With WC, we obtain for a neutral F vacancy in Li2CrO2F [P-3m1] (24-atom cell) (remark: not the ground state) a total magnetic moment per cell of 11 μ_B and a highest spin moment of any atom of 2.368 μ_B.

With DD-RSH-CAM, we obtain for the point defect Ta_Mo in ZrMo₂O₈ [C2/m] (1 in every 8 substituted) a total magnetic moment per cell of 1 μ_B and a highest spin moment of any atom of 0.865 μ_B.

Calculations on the point defect Cu_Mg in inverse spinel MgIn₂O₄ [Imma] (1 in every 4 substituted) with DD-r2SCANH yield a total magnetic moment per cell of 1 μ_B and a highest spin moment of any atom of 0.823 μ_B.

With LDA, we obtain for the point defect Bi_Te (site 2 of 2) in InGa₂TeSe₂ [P3m1] (1 in every 8 substituted) (remark: doubtful: the moment doesn't fit the electron count, so bands are partly filled on this k-mesh) a total magnetic moment per cell of 0.556 μ_B and a highest spin moment of any atom of 0.253 μ_B.

Calculations on the point defect Liᵢ⁰ in TlMnSbI₆ [P312] (calculated in a cell of 27 atoms) with SOGGA yield a total magnetic moment per cell of 14 μ_B and a highest spin moment of any atom of 4.312 μ_B.

With GGA-PBEsol, we obtain for a neutral O vacancy (site 1 of 3) in KCrC4H4O10 [C2/m] (40-atom cell) a total magnetic moment per cell of 6 μ_B and a highest spin moment of any atom of 2.467 μ_B.

Calculations on the point defect Liᵢ⁰ in AgCuAsO₄ [I4̄] (calculated in a cell of 28 atoms) with GGA-PBEsol (remark: doubtful: the moment doesn't fit the electron count, so bands are partly filled on this k-mesh) yield a total magnetic moment per cell of 2.779 μ_B and a highest spin moment of any atom of 0.411 μ_B.

Calculations on the point defect Sb_S in BaLa₂S₄ [I4̄2d] (1 in every 16 substituted) with vdW-DF2 yield a total magnetic moment per cell of 0.991 μ_B and a highest spin moment of any atom of 0.200 μ_B.

With GGA-PBEsol, we obtain for a neutral Hf vacancy in La2HfO5 [Cmcm] (48-atom cell) a total magnetic moment per cell of 4 μ_B and a highest spin moment of any atom of 0.701 μ_B.

Calculations on the point defect Al_Ge (site 2 of 2) in Mg₃In₂Ge₃N₈ [P4̄] (1 in every 6 substituted) with r²SCAN yield a total magnetic moment per cell of 1 μ_B and a highest spin moment of any atom of 0.099 μ_B.

With r2SCAN+rVV10, we obtain for the point defect Bi_Sn in SnTiO₃ [P1̄] (1 in every 6 substituted) a total magnetic moment per cell of 1 μ_B and a highest spin moment of any atom of 0.417 μ_B.

Calculations on the point defect Ti_Ba in Ba₂LaRuO₆ [R3̄] (1 in every 8 substituted) with r²SCAN (remark: not the ground state) yield a total magnetic moment per cell of 10 μ_B and a highest spin moment of any atom of 1.590 μ_B.

Calculations on the point defect Cl_O (site 4 of 4) in Na₄CoO₄ [P1̄] (1 in every 16 substituted) with SCAN+rVV10 (remark: not the ground state) yield a total magnetic moment per cell of 19 μ_B and a highest spin moment of any atom of 3.140 μ_B.

Calculations on the point defect Vac_Br⁰ in a sheet of BiSeBr (calculated in a cell of 36 atoms) with r²SCAN yield a total magnetic moment per cell of 1 μ_B.

With HSE, we obtain for Mg substituting for In (site 2 of 2) in In2Al3PAs4 [R3m] (1 in 8) (remark: doubtful) a total magnetic moment per cell of 0.000 μ_B and a highest spin moment of any atom of 0.000 μ_B.

Calculations on the point defect Vac_Cl⁰ in double perovskite Cs₂NaSbCl₆ [Fm3̄m] (calculated in a cell of 40 atoms) with GGA-PBEsol yield a total magnetic moment per cell of 1 μ_B and a highest spin moment of any atom of 0.354 μ_B.

Calculations on the point defect Br_O (site 4 of 8) in SiO₂ [C2/m] (1 in every 24 substituted) with r²SCAN yield a total magnetic moment per cell of 1 μ_B and a highest spin moment of any atom of 0.268 μ_B.

With r²SCAN, we obtain for the point defect Vac_F⁰ in Cs₂CdNiF₆ [Fm3̄m] (calculated in a cell of 30 atoms) (remark: not the ground state) a total magnetic moment per cell of 5 μ_B and a highest spin moment of any atom of 1.758 μ_B.

Calculations on La substituting for V in scheelite-type YVO4 [I41/a] (1 in 4) with rev-vdW-DF2+U yield a total magnetic moment per cell of 1.997 μ_B and a highest spin moment of any atom of 0.433 μ_B.

Calculations on the point defect Ga_Cr⁰ in La₂CrGa₆ [Fm3̄m] (calculated in a cell of 36 atoms) with N12 (remark: not the ground state; doubtful) yield a total magnetic moment per cell of 3.359 μ_B.

With r²SCAN, we obtain for the point defect Hᵢ⁰ in LiSrCrF₆ [P312] (calculated in a cell of 27 atoms) a total magnetic moment per cell of 10 μ_B.

Calculations on the point defect Vac_O⁰ (site 4 of 4) in Mg₂CuAs₂O₈ [P1̄] (calculated in a cell of 26 atoms) with r²SCAN yield a total magnetic moment per cell of 2 μ_B and a highest spin moment of any atom of 0.690 μ_B.

Calculations on the point defect Cl_O (5-fold site) in Ba₃SrTa₂O₉ [P6₃/m] (1 in every 18 substituted) with GGA-PBEsol yield a total magnetic moment per cell of 1 μ_B and a highest spin moment of any atom of 0.164 μ_B.

With GGA-PBEsol, we obtain for the point defect P_Cu in 2H delafossite CuAlO₂ (1 in every 8 substituted) (remark: doubtful: the moment doesn't fit the electron count, so bands are partly filled on this k-mesh) a total magnetic moment per cell of 0.875 μ_B and a highest spin moment of any atom of 0.172 μ_B.